Crystal, Symmetry, Method, Remark, Formation energy [eV atom⁻¹]
tetragonal ordered Hf0.4Zr0.6N, "I4/mmm, #139", PBEsol, -, -1.97
cubic In4Fe, "Im-3m, #229", PBEsol, -, 0.04
tetragonal MoFeS4Cl, "P4/nmm, #129", r2SCAN+rVV10, -, -0.47
orthorhombic NiPt2Fe3Mn2, "Pmm2, #25", SevenNet-0 (machine-learned potential), not the ground state; doubtful: it relaxed to a cell whose proportions differ from the given one's by over 8%, -0.06
monoclinic BiAsSe3, "P21/m, #11", SCAN+rVV10, -, -0.17
orthorhombic C2Cl4N3P, "Cmcm, #63", r2SCAN+D3(BJ), -, -0.30
trigonal Al3In3P2As4, "P3m1, #156", MACE-MPA-0 (machine-learned potential), -, -0.34
tetragonal ZnPt6W, "P4/mmm, #123", SCAN, doubtful: it includes the strain energy of another functional's geometry, -0.38
orthorhombic PbTi4N2, "Cmcm, #63", PET-OMAD-S (machine-learned potential), -, -1.15
tetragonal Ga7MgCaSr, "P-4m2, #115", r²SCAN, -, -0.45
tetragonal MoZnPb2O6, "I4/m, #87", WC, doubtful: it includes the strain energy of another functional's geometry, -1.66
tetragonal Al8Ir, "I4/mmm, #139", PET-OMat-S (machine-learned potential), -, -0.21
tetragonal Pt4Ir3Mo, "I4/mmm, #139", LAK, -, -0.04
orthorhombic SnMg2S4, "Cmc21, #36", PBEsol, -, -0.97
rhombohedral In7PAs4Sb2, "R3m, #160", GAM, doubtful: it includes the strain energy of another functional's geometry, -0.03
tetragonal AuTa, "P4/mmm, #123", LDA, -, -0.10
rhombohedral TlLaSeTe, "R3m, #160", PBEsol, -, -1.24
cubic GaIrTiSr, "F-43m, #216", r²SCAN, -, -0.18
NaMoTl2F6, Fm-3m, PBEsol, -, -2.14
orthorhombic Ag3PtNb2, "Pmm2, #25", PET-OMat-S (machine-learned potential), -, 0.02
rhombohedral Zn2Ni3Y3N2, "R-3m, #166", HSE06, doubtful: it includes the strain energy of another functional's geometry, -0.44
MgFePd6, P4/mmm, HSE06, doubtful: it includes the strain energy of another functional's geometry, -0.46
FePd2PtNi4, Pmmm, PBEsol, -, -0.03
rhombohedral ZnAu2IrSc4, "R-3m, #166", PBEsol, -, -0.76
Na2SnBrI3, I4mm, PET-OMat-S (machine-learned potential), -, -0.99
ZrBi12O20 sillenite, -, PBEsol, -, -1.43
cubic TlBaO3, "Pm-3m, #221", r²SCAN, -, -1.52
monoclinic Ir4Co4RhHf3, "P2/m, #10", r²SCAN, -, -0.54
trigonal ordered In0.5Ga0.25Al0.25P, "P3m1, #156", PBEsol+D3(BJ), doubtful: it includes the strain energy of another functional's geometry, -0.26
Y3Sc2InN6, Pmm2, SCAN, doubtful: it includes the strain energy of another functional's geometry, -1.70
orthorhombic GaZn2Lu, "Cmcm, #63", PBEsol, -, -0.43
orthorhombic InGa2PAs2, "Imm2, #44", r²SCAN, -, -0.44